monoclinic P21/c HfO2 with 6.25% cation-site Lu doping and 1.56% of O sites vacant for charge compensation, Hf30Lu2O63 SQS supercell, one configuration, matched to the polar phase's (001) plane at -2% biaxial strain, own lowest-energy orientation; DFT-r2SCAN (remark: not checked against measurements); shortest edge length of the pseudo-cubic unit cell: 4.940 Å; intermediate pseudo-cubic cell parameter: 5.149 Å; maximum pseudocubic lattice parameter: 5.375 Å
monoclinic (P21/c) ZrO2 with Al on 6.25% of the cation sites and H on 3.12% of the anion sites, stress-free, one quasi-random Zr30Al2O62H2 cell; DFT-PBEsol (remark: not checked against measurements); shortest edge length of the pseudo-cubic unit cell: 5.130 Å; intermediate pseudo-cubic cell parameter: 5.170 Å; maximum pseudocubic lattice parameter: 5.283 Å
antipolar orthorhombic (Pbca) ZrO2 with Sr on 6.25% of the cation sites and compensating vacancies on 3.12% of the O sites, clamped to the polar phase's (111) plane at +2% biaxial strain, in its own lowest orientation, one quasi-random Zr30Sr2O62 cell; DFT-PBEsol (remark: not checked against measurements); shortest edge length of the pseudo-cubic unit cell: 5.093 Å; intermediate pseudo-cubic cell parameter: 5.164 Å; maximum pseudocubic lattice parameter: 5.305 Å
polar orthorhombic (Pca21) Hf0.5Zr0.5O2 with Sr on 3.12% of the cation sites and compensating vacancies on 1.56% of the O sites, clamped to the polar phase's (001) plane at +2% biaxial strain, in its own lowest orientation, one quasi-random Zr16Hf15SrO63 cell; DFT (LDA) (remark: not checked against measurements); shortest edge length of the pseudo-cubic unit cell: 4.939 Å; intermediate pseudo-cubic cell parameter: 5.103 Å; maximum pseudocubic lattice parameter: 5.311 Å
vacancy-compensated, anion-doped Pca2₁ Hf0.5Zr0.5O2 with N on 3.12% of anion sites and 1.56% of O sites empty, Hf16Zr16O61N2 SQS supercell, one configuration, matched to the polar phase's (111) plane at -2% biaxial strain, own lowest-energy orientation; DFT-r2SCAN (remark: not checked against measurements); shortest edge length of the pseudo-cubic unit cell: 5.031 Å; intermediate pseudo-cubic cell parameter: 5.058 Å; maximum pseudocubic lattice parameter: 5.222 Å
antipolar o-ZrO2 (Pbca) with 6.25% of cation sites occupied by Sr and 6.25% by Mo, cell and ions relaxed to zero stress, single Zr28Sr2Mo2O64 SQS cell; DFT-PBEsol (remark: not checked against measurements); shortest edge length of the pseudo-cubic unit cell: 5.051 Å; intermediate pseudo-cubic cell parameter: 5.101 Å; maximum pseudocubic lattice parameter: 5.254 Å
antipolar orthorhombic (Pbca) Hf0.25Zr0.75O2 with Sr on 6.25% of the cation sites and compensating vacancies on 3.12% of the O sites, stress-free, one quasi-random Zr23Hf7Sr2O62 cell; r2SCAN+rVV10 (remark: not checked against measurements); shortest edge length of the pseudo-cubic unit cell: 5.025 Å; intermediate pseudo-cubic cell parameter: 5.126 Å; maximum pseudocubic lattice parameter: 5.278 Å
antipolar orthorhombic (Pbca) Hf0.5Zr0.5O2 doped with 12.5 cat.% Al, charge-compensated by oxygen vacancies on 3.12% of the O sites, Hf14Zr14Al4O62 SQS supercell, one configuration, matched to the polar phase's (111) plane at +2% biaxial strain, own lowest-energy orientation; r2SCAN+rVV10 (remark: not checked against measurements); shortest edge length of the pseudo-cubic unit cell: 5.010 Å; intermediate pseudo-cubic cell parameter: 5.097 Å; maximum pseudocubic lattice parameter: 5.228 Å
monoclinic (P21/c) Hf0.5Zr0.5O2 with Y on 12.5% of the cation sites and F on 6.25% of the anion sites, stress-free, one quasi-random Hf14Zr14Y4O60F4 cell; DFT-r2SCAN (remark: not checked against measurements); shortest edge length of the pseudo-cubic unit cell: 5.193 Å; intermediate pseudo-cubic cell parameter: 5.223 Å; maximum pseudocubic lattice parameter: 5.356 Å
polar Pca2₁ phase of HfO2 with 12.5 cat.% Y and compensating vacancies on 3.12% of O sites, Hf28Y4O62 SQS supercell, one configuration, matched to the polar phase's (111) plane at 0% biaxial strain, own lowest-energy orientation; DFT-r2SCAN (remark: not checked against measurements); shortest edge length of the pseudo-cubic unit cell: 5.078 Å; intermediate pseudo-cubic cell parameter: 5.127 Å; maximum pseudocubic lattice parameter: 5.252 Å
polar Pca2₁ phase of HfO2 with 6.25 cat.% Er and compensating vacancies on 1.56% of O sites, Hf30Er2O63 SQS supercell, one configuration, matched to the polar phase's (111) plane at 0% biaxial strain, own lowest-energy orientation; r2SCAN+rVV10 (remark: not checked against measurements); shortest edge length of the pseudo-cubic unit cell: 5.033 Å; intermediate pseudo-cubic cell parameter: 5.077 Å; maximum pseudocubic lattice parameter: 5.239 Å
antipolar orthorhombic (Pbca) HfO2 doped with 6.25 cat.% Y, charge-compensated by oxygen vacancies on 1.56% of the O sites, Hf30Y2O63 SQS supercell, one configuration, matched to the polar phase's (001) plane at +1% biaxial strain, own lowest-energy orientation; DFT-PBEsol (remark: not checked against measurements); shortest edge length of the pseudo-cubic unit cell: 4.989 Å; intermediate pseudo-cubic cell parameter: 5.083 Å; maximum pseudocubic lattice parameter: 5.293 Å
antipolar orthorhombic (Pbca) Hf0.5Zr0.5O2 doped with 12.5 cat.% Eu, charge-compensated by oxygen vacancies on 3.12% of the O sites, cell and ions relaxed to zero stress, single Hf14Zr14Eu4O62 SQS cell; r2SCAN+rVV10 (remark: not checked against measurements); shortest edge length of the pseudo-cubic unit cell: 5.075 Å; intermediate pseudo-cubic cell parameter: 5.139 Å; maximum pseudocubic lattice parameter: 5.271 Å
monoclinic (P21/c) HfO2 with Al on 6.25% of the cation sites and Mo on 3.12% of the cation sites, stress-free, one quasi-random Hf29Al2MoO64 cell; DFT (LDA) (remark: not checked against measurements); shortest edge length of the pseudo-cubic unit cell: 5.025 Å; intermediate pseudo-cubic cell parameter: 5.096 Å; maximum pseudocubic lattice parameter: 5.219 Å
polar Pca2₁ phase of Hf0.5Zr0.5O2 with 3.12 cat.% Mg and compensating vacancies on 1.56% of O sites, Zr16Hf15MgO63 SQS supercell, one configuration, matched to the polar phase's (001) plane at +1% biaxial strain, own lowest-energy orientation; DFT-r2SCAN (remark: not checked against measurements); shortest edge length of the pseudo-cubic unit cell: 5.029 Å; intermediate pseudo-cubic cell parameter: 5.100 Å; maximum pseudocubic lattice parameter: 5.310 Å